{"formula": "MgFeBi2O6", "sg": "#146", "case": "Sc on the Mg site, on 1 of 4 sublattice sites", "xc": "LDA+U", "density of states within about 0.4 eV of the Fermi energy [states/eV per atom]": 0.120, "spin polarization ratio near the Fermi energy [%]": 48.64, "net μ_spin per cell [μ_B]": 16.86, "largest local magnetic moment (spin contribution) [μ_B]": 4.188}
{"formula": "MgZr6Al", "sg": "#123", "case": "Mn on the Mg site, on 1 of 4 sublattice sites", "xc": "r²SCAN+rVV10", "density of states within about 0.4 eV of the Fermi energy [states/eV per atom]": 0.896, "spin polarization ratio near the Fermi energy [%]": 1.38, "largest local magnetic moment (spin contribution) [μ_B]": 4.232}
{"formula": "Pd2CuSn", "sg": "#123", "case": "neutral Cu-on-Sn antisite, simulation box of 32 atoms", "xc": "vdW-DF3-opt1", "remark": "doubtful: the average over energy may be far from the value at the Fermi level itself, and can even change the other way", "density of states within about 0.4 eV of the Fermi energy [states/eV per atom]": 0.343}
{"formula": "Sc3Cu2Zn3", "sg": "#189", "case": "neutral He interstitial, simulation box of 24 atoms", "xc": "PBEsol", "density of states within about 0.4 eV of the Fermi energy [states/eV per atom]": 0.722}
{"formula": "Cs2TlMnCl6", "sg": "#225", "xc": "LDA", "density of states within about 0.4 eV of the Fermi energy [states/eV per atom]": 0.179, "spin polarization ratio near the Fermi energy [%]": 99.78, "largest local magnetic moment (spin contribution) [μ_B]": 3.686}
{"formula": "Ta4TiWMo10", "sg": "#65", "xc": "PBEsol", "density of states within about 0.4 eV of the Fermi energy [states/eV per atom]": 0.591, "G_Hill [GPa]": 105.9, "Hill-averaged Young's modulus [GPa]": 279.1, "highest zone-center phonon frequency of the computed cell [1/cm]": 292.0, "ΔH_mix relative to Ta2TiMo5 (I4/mmm) and Ta2WMo5 (I4/mmm) [meV per atom]": -5.905, "Poisson's ratio (Hill)": 0.318}
{"formula": "Fe13Ir3", "sg": "#123", "xc": "HSE06", "density of states within about 0.4 eV of the Fermi energy [states/eV per atom]": 0.390, "spin polarization ratio near the Fermi energy [%]": -45.12, "largest local magnetic moment (spin contribution) [μ_B]": 3.272}
{"formula": "Ba2Zn3In4Sn", "sg": "P-4m2", "xc": "r²SCAN+SOC", "density of states within about 0.4 eV of the Fermi energy [states/eV per atom]": 0.368}
{"formula": "Ti3Fe8Al", "sg": "P3m1", "case": "neutral Ti vacancy (next to 12 Fe and 4 Ti), 36-atom cell", "xc": "r2SCAN", "remark": "doubtful", "density of states within about 0.4 eV of the Fermi energy [states/eV per atom]": 0.641, "spin polarization ratio near the Fermi energy [%]": -25.60, "net μ_spin per cell [μ_B]": 42.06, "largest local magnetic moment (spin contribution) [μ_B]": 2.497}
{"formula": "La8AgCu2", "sg": "#12", "xc": "r²SCAN+SOC", "density of states within about 0.4 eV of the Fermi energy [states/eV per atom]": 1.007}
{"formula": "Co2Ni3Pd3", "sg": "P2/m", "xc": "LDA", "density of states within about 0.4 eV of the Fermi energy [states/eV per atom]": 1.345, "spin polarization ratio near the Fermi energy [%]": -51.54, "largest local magnetic moment (spin contribution) [μ_B]": 1.818}
{"formula": "antiperovskite Y3SnC", "case": "In on the Sn site, on 1 of 8 sublattice sites", "xc": "r2SCAN", "density of states within about 0.4 eV of the Fermi energy [states/eV per atom]": 0.401}
{"formula": "Ti3C2N", "sg": "#12", "case": "Mo on the Ti site (site 2 of 2), on 1 of 15 sublattice sites", "xc": "HISS+SOC", "density of states within about 0.4 eV of the Fermi energy [states/eV per atom]": 0.204}
{"formula": "NaBi2", "sg": "Fd-3m", "case": "Sn substituting for Bi, 1 in 16", "xc": "r2SCAN", "remark": "doubtful", "density of states within about 0.4 eV of the Fermi energy [states/eV per atom]": 0.258}
{"formula": "Pd6Au5Zn", "sg": "#71", "case": "Pt on the Au site (site 2 of 3), x_Pt = 4%", "xc": "r2SCAN", "remark": "doubtful: it relaxed to a cell whose proportions differ from the given one's by over 8%", "density of states within about 0.4 eV of the Fermi energy [states/eV per atom]": 0.609}
{"formula": "C15 NbCr2", "case": "Sn on the Cr site, on 1 of 16 sublattice sites", "xc": "rVV10", "density of states within about 0.4 eV of the Fermi energy [states/eV per atom]": 1.028}
{"formula": "TaNb4", "sg": "#87", "xc": "SG4", "density of states within about 0.4 eV of the Fermi energy [states/eV per atom]": 1.413}
{"formula": "In2AlN2As", "sg": "#44", "case": "neutral missing Al atom, simulation box of 30 atoms", "xc": "HSE06", "density of states within about 0.4 eV of the Fermi energy [states/eV per atom]": 0.094}
{"formula": "kotulskite (PdTe)", "case": "P on the Te site, on 1 of 16 sublattice sites", "xc": "MGGAC", "density of states within about 0.4 eV of the Fermi energy [states/eV per atom]": 0.510}
{"formula": "NbW3S6Se2", "sg": "#44", "case": "neutral missing S atom (next to 1 Nb and 2 W), simulation box of 24 atoms", "xc": "r2SCAN", "density of states within about 0.4 eV of the Fermi energy [states/eV per atom]": 0.254}
{"formula": "Sr3PtAl3Sn2", "sg": "#189", "xc": "HSE06", "density of states within about 0.4 eV of the Fermi energy [states/eV per atom]": 0.368}
{"formula": "La2AgGa10", "sg": "C2/m", "xc": "r²SCAN+SOC", "density of states within about 0.4 eV of the Fermi energy [states/eV per atom]": 0.276}
{"formula": "Ta2W2Mo", "sg": "R-3m", "xc": "PBEsol", "density of states within about 0.4 eV of the Fermi energy [states/eV per atom]": 0.537}
{"formula": "Ag9ZnIn2", "sg": "P4/mmm", "case": "neutral In-on-Ag antisite (site 3 of 4), 24-atom cell", "xc": "PBEsol", "density of states within about 0.4 eV of the Fermi energy [states/eV per atom]": 0.269}